According to DFT (PBE), the (010) surface of Ni2GeSi (space group P21/m) (3.4 Å film) has a density of states N(E) averaged over approximately EF ± 0.2 eV of 0.607 states/eV per atom. According to SevenNet-l3i5 (machine-learned potential), GaAl4P2Sb3 (space group R3m, no. 160) has a V/N of 25.9 Å^3/atom. At the DFT (PBE) level, the (101) surface of AlIn (space group P4/mmm) (5.1 Å film) shows a ⟨dNN⟩ of 2.973 Å, a z_max − z_min of the slab's atomic positions of 2.978 Å and a shortest interatomic distance d_min of 2.805 Å. At the rev-vdW-DF2 level, a sheet of MoSn2S6 (space group R-3) (2 layers) (remark: doubtful: the cells may differ in a second way, such as a distortion that only some of them made, so their differences needn't come from the stated change) shows a cleavage energy of 0.26 J/m2. At the DFT (PBE) level, the (0001) surface plane of HfZr3 intermetallic (space group P63/mmc, no. 194) (d_slab = 7.6 Å) shows a computed band gap Eg of 0.00 eV. According to DFT (PBEsol), the (0001) surface plane of lonsdaleite (carbon) (space group P63/mmc, no. 194) (10.4 Å layer with hydrogen surface passivation) has an electron affinity of 0.77 eV. According to DFT (PBE), the (10-10) surface of TlSe (space group P63/mmc) (4.5 Å film) has a surface energy per unit area of 0.14 J/m2. At the DFT (PBEsol) level, the point defect Ga_Si in wurtzite carborundum (Ga doping level: 5.56%) (remark: doubtful) shows a net spin magnetisation per cell of 0.152 μ_B and a maximum site-projected spin moment of 0.008 μ_B.